[PBEsol] AuRbTe2 (space group P63/mmc): softest optical mode frequency at q = 0 (negative if unstable) = -30.60 cm^-1
[SevenNet-0 (machine-learned potential)] In2Al2As3Bi (space group R3m): softest optical mode frequency at q = 0 (negative if unstable) = 30.27 cm^-1
[PBEsol] ordered GaP0.75As0.25 (space group Amm2), +0.75% [100] uniaxial strain: softest optical mode frequency at q = 0 (negative if unstable) = 66.19 cm^-1
[rigid-ion Morse (force field)] BaSrTi2O6 (space group Cm), +2% biaxial strain in the (001) plane (remark: doubtful): softest optical mode frequency at q = 0 (negative if unstable) = 112.7 cm^-1